Simulation summary

GaAlAs$_2$ (P3m1), lead on the gallium site (site 1 of 3), 1 of 12 replaced by LDA (remark: doubtful: it includes the strain energy of another functional's geometry) -> energy of substitution 1.6 eV
RbTlCdSe2 (C2/m), Cl substituting for Se (3-fold site), 1 in 12 by r2SCAN -> energy of substitution 0.1 eV
Ti$_8$CN$_4$ (P$\bar{4}$m2), hafnium on the titanium site (site 4 of 4), 1 of 16 replaced by optB88-vdW (remark: doubtful: it includes the strain energy of another functional's geometry) -> energy of substitution 0.1 eV
Ni$_8$AgCu$_3$Sn$_4$ (P4/mmm), arsenic on the tin site (next to 4 Ag, 2 Cu and 8 Ni), 1 of 8 replaced by LDA (remark: doubtful: it includes the strain energy of another functional's geometry) -> energy of substitution 0.0 eV
chalcopyrite cadmium germanium diarsenide (I$\bar{4}$2d), molybdenum on the cadmium site, 1 of 8 replaced by AM05 (remark: doubtful: it includes the strain energy of another functional's geometry) -> energy of substitution 2.1 eV
MgLa$_2$SiO$_6$ (R$\bar{3}$), copper on the magnesium site, 1 of 7 replaced by PBEsol -> energy of substitution 5.4 eV
Y$_3$GeTe$_2$ (C2/m), hafnium on the yttrium site (site 2 of 2), 1 of 18 replaced by PBEsol -> energy of substitution 1.8 eV
weberite-type MgAg$_2$InF$_7$, titanium on the indium site, 1 of 4 replaced by r2SCAN -> energy of substitution -3.5 eV
Ba$_3$LaTe$_4$ (Cmmm), potassium on the barium site (site 1 of 2), 1 of 12 replaced by BEEF-vdW (remark: doubtful: it includes the strain energy of another functional's geometry) -> energy of substitution 0.5 eV
TaO (Pm-3m), Sb substituting for Ta, 1 in 12 by HSE06 -> energy of substitution 4.4 eV
Sn$_7$ZnO$_8$ (Amm2), lead on the tin site (site 2 of 5), 1 of 14 replaced by OFR2 (remark: doubtful: it includes the strain energy of another functional's geometry) -> energy of substitution 0.2 eV
Sb$_2$Se$_2$Te (R$\bar{3}$m), tungsten on the antimony site, 1 of 14 replaced by SevenNet-0 (machine-learned potential) (remark: doubtful: it includes the strain energy of another functional's geometry) -> energy of substitution 0.5 eV
Ag$_2$CdGeS$_4$ (Pmn2$_1$), selenium on the sulfur site (site 2 of 3), 1 of 16 replaced by LDA (remark: doubtful: it includes the strain energy of another functional's geometry) -> energy of substitution 0.4 eV
YSc$_2$In$_3$N$_6$ (Pmmm), carbon on the nitrogen site (next to 2 In and 4 Sc), 1 of 12 replaced by r2SCAN -> energy of substitution 3.7 eV
In$_2$Ga$_4$As$_3$Sb$_3$ (P31m), lead on the indium site, 1 of 6 replaced by r2SCAN+rVV10 (remark: doubtful: it includes the strain energy of another functional's geometry) -> energy of substitution 1.1 eV
NbSn$_3$S$_8$, zirconium on the niobium site in a sheet, 1 of 4 replaced by rev-vdW-DF2 (remark: doubtful: it includes the strain energy of another functional's geometry) -> energy of substitution -1.8 eV
BeZn$_3$Se$_4$ (P$\bar{4}$3m), arsenic on the selenium site, 1 of 16 replaced by r2SCAN -> energy of substitution 2.3 eV
Ga$_5$Al$_2$P$_4$Sb$_3$ (Cm), germanium on the antimony site (site 2 of 3), 1 of 9 replaced by mBEEF (remark: doubtful: it includes the strain energy of another functional's geometry) -> energy of substitution 0.3 eV
Ba$_4$Hf$_3$O$_{10}$ (I4/mmm), strontium on the barium site (9-fold site), 1 of 8 replaced by PET-OMAD-S+D3(BJ) (machine-learned potential) -> energy of substitution 0.0 eV
ZrMo$_3$S$_5$Te$_3$ (P3m1), arsenic on the sulfur site (site 4 of 5), 1 of 20 replaced by HSE06+D3(BJ) (remark: doubtful) -> energy of substitution 2.5 eV
Rh5Sn3 (Cmmm), In substituting for Sn (8-fold site), 1 in 12 by r2SCAN -> energy of substitution 0.2 eV
FePdNi$_6$ (P$\bar{6}$m2), cobalt on the nickel site (site 1 of 2), 1 of 18 replaced by SevenNet-l3i5 (machine-learned potential) -> energy of substitution 0.1 eV
BaSi$_7$P$_{10}$ (P1), selenium on the phosphorus site (site 3 of 10), 1 of 20 replaced by HSE06 (remark: doubtful: it includes the strain energy of another functional's geometry) -> energy of substitution 0.8 eV
Mg$_4$IrZn (I4/m), gold on the iridium site, 1 of 10 replaced by mBEEF (remark: doubtful: it includes the strain energy of another functional's geometry) -> energy of substitution -0.3 eV
ZnIn$_2$SnO$_6$ (R3), bismuth on the tin site, 1 of 7 replaced by HSE06 (remark: doubtful: it includes the strain energy of another functional's geometry) -> energy of substitution 3.2 eV
MgTl$_2$SnTe$_4$ (I$\bar{4}$2m), aluminum on the tin site, 1 of 4 replaced by PBEsol -> energy of substitution -0.3 eV
Hf3Si2 (P4/mbm), Cd substituting for Hf (6-fold site), 1 in 18 by optB88-vdW (remark: doubtful: it includes the strain energy of another functional's geometry) -> energy of substitution 2.8 eV
Ag$_4$CdGe$_2$S$_7$ (Cc), tellurium on the sulfur site (site 6 of 7), 1 of 14 replaced by LDA (remark: doubtful: it includes the strain energy of another functional's geometry) -> energy of substitution 0.8 eV
ZrNiCuZn (F$\bar{4}$3m), cobalt on the nickel site, 1 of 8 replaced by r2SCAN+rVV10 -> energy of substitution 0.4 eV
TaNbNi$_2$Al$_4$ (Cm), tungsten on the tantalum site, 1 of 4 replaced by r2SCAN -> energy of substitution 0.4 eV
TiRu$_3$RhAl$_3$ (P4mm), molybdenum on the titanium site, 1 of 4 replaced by r2SCAN+rVV10 (remark: doubtful: it includes the strain energy of another functional's geometry) -> energy of substitution 2.1 eV
A15 Cr$_3$Ir, silver on the iridium site, 1 of 8 replaced by TPSS (remark: doubtful: it includes the strain energy of another functional's geometry) -> energy of substitution 2.6 eV